Simulation summary

Within rev-vdW-DF2//r2SCAN+rVV10, the reaction SiH3CH3(g) → SiH3* + CH3* (dissociative adsorption) at neighbouring atoms of two dimers in one row (bare Ge and bare Ge) on otherwise H-covered Si(001)-2×1 (2.36 nm² cell) (remark: not checked against measurements) is found to have an adsorption energy before reaction (negative if bound) of -0.56 eV and a reaction energy (from the separated reactants to the product) of -1.80 eV.

Within RPBE//r2SCAN+rVV10, the reaction SiCl2(g) + Cl* → SiCl3* (insertion in a surface bond) at a surface Ge atom on chlorine-terminated Ge(111) surface (cell cross-section 1.25 nm² parallel to the surface) (remark: not checked against measurements) is found to have an adsorption energy before reaction (negative if bound) of 0.17 eV and a reaction energy (from the separated reactants to the product) of -0.37 eV.

Within HSE06-D3(BJ)//r2SCAN+rVV10, the reaction CH3(g) + H* → CH4(g) (abstraction by a radical) at a surface Si atom on H-covered 3C-SiC(001)-2×1 (1.52 nm² cell) (remark: not checked against measurements) is found to have an adsorption energy before reaction (negative if bound) of -0.18 eV, a reaction energy (from the separated reactants to the separated products) of -0.97 eV, a reaction energy (from the separated reactants to the adsorbed products, before desorption) of -1.10 eV and a desorption energy of the gaseous product of 0.13 eV.

Within RPBE//r2SCAN+rVV10, the etch step (*O)SiF3 + MeOH(g) → *OH + SiF3(OCH3)(g) (MeOH breaking the last Si-O back bond; once the site has reacted with 2 HF) on α-cristobalite SiO2(101) surface with 4.9 single silanols/nm² (computational cell spanning 1.63 nm² in the surface plane) (remark: not checked against measurements) is found to have an adsorption energy before reaction (negative if bound) of -0.31 eV, a reaction energy (from the separated reactants to the separated products) of -0.09 eV, a reaction energy (from the separated reactants to the separated products, at the best site found) of -0.16 eV, a reaction energy (from the separated reactants to the adsorbed products, before desorption) of 0.03 eV and a desorption energy of the gaseous product of -0.12 eV.

Within HSE06-D3(BJ)//r2SCAN+rVV10, the reaction SiHCl(g) + H* → SiH2Cl* (insertion in a surface bond) at a surface Si atom on H-covered Si(111) (1.15 nm² cell) (remark: not checked against measurements) is found to have an adsorption energy before reaction (negative if bound) of -0.86 eV and a reaction energy (from the separated reactants to the product) of -2.65 eV.

The etch step (*N)SiF3 + PF5(g) → *N(PF4) + SiF4(g) (PF5 breaking the last Si-N back bond; once the site has reacted with 2 HF; the site also has a dative bond) on beta-Si3N4 (0001) surface bearing 6.0 NH2 and 6.0 NH per nm² (simulation cell with a 1.50 nm² cross-section parallel to the surface) was studied in rev-vdW-DF2//r2SCAN+rVV10 (remark: not checked against measurements; the reference surface relaxed to a lower form), where its adsorption energy before reaction (negative if bound) equals -0.22 eV.

The reaction SiH2Cl2(g) → SiH2Cl* + Cl* (dissociative adsorption; SiH2Cl goes to the Sn atom and Cl to the Si atom) at the two atoms of one dimer (bare Si and bare Sn) on otherwise H-passivated Si(001)-2×1 surface (cell cross-section 2.36 nm² parallel to the surface) was studied in r2SCAN+rVV10 (remark: not checked against measurements), where its adsorption energy before reaction (negative if bound) equals -0.43 eV and its reaction energy (from the separated reactants to the product) equals -1.82 eV.

The reaction Ga(CH3)3(g) + H* → Ga(CH3)2* + CH4(g) (exchange with a surface group; the molecule's C atom bonds to the surface group's H atom, and the rest of the molecule stays on the surface) at a surface N atom on H-passivated AlN(000-1) (H coverage of 3/4 monolayer, surface supercell of 1.00 nm²) was studied in rev-vdW-DF2//r2SCAN+rVV10 (remark: not checked against measurements), where its adsorption energy before reaction (negative if bound) equals -1.50 eV, its reaction energy (from the separated reactants to the separated products) equals -0.93 eV and its reaction energy (from the separated reactants to the adsorbed products, before desorption) equals -0.85 eV.

The reaction C-H* + HfCl4 → C-HfCl3* + HCl (ligand exchange on a hydrogen-ended surface) on diamond(111), with one H on each top C atom (cell cross-section 0.88 nm² parallel to the surface) was studied in HSE06-D3(BJ)//r2SCAN+rVV10 (remark: not checked against measurements), where its adsorption energy before reaction (negative if bound) equals -0.51 eV, its reaction energy (from the separated reactants to the separated products) equals 2.17 eV, its reaction energy (from the separated reactants to the adsorbed products, before desorption) equals 1.90 eV and its desorption energy of the gaseous product equals 0.27 eV.

Within ωB97M-V//r2SCAN+rVV10, the ligand transfer F* + HBr → Br* + HF, which hands Br to a top Zn atom (originally bonded to 4 F and 1 O) on fluorinated wurtzite ZnO (10-10) surface with an F coverage of 11.9 nm⁻² (simulation cell with a 1.34 nm² cross-section parallel to the surface) (remark: not checked against measurements; the surface is metastable, as it has a lower form) is found to have an adsorption energy before reaction (negative if bound) of -0.36 eV, a reaction energy (from the separated reactants to the separated products) of -0.70 eV, a reaction energy (from the separated reactants to the adsorbed products, before desorption) of -0.96 eV and a desorption energy of the gaseous product of 0.26 eV.

The reaction NH2* + H2S → SH* + NH3 (surface group's replacement) on GaN(10-10) passivated with NH2 on Ga and H on N, one on each top-layer atom (cell cross-section 0.99 nm² parallel to the surface) was studied in HSE06-D3(BJ)//r2SCAN+rVV10 (remark: not checked against measurements), where its adsorption energy before reaction (negative if bound) equals -0.45 eV, its reaction energy (from the separated reactants to the separated products) equals -0.64 eV, its reaction energy (from the separated reactants to the separated products, at the best site found) equals -0.79 eV, its reaction energy (from the separated reactants to the adsorbed products, before desorption) equals -1.01 eV and its desorption energy of the gaseous product equals 0.37 eV.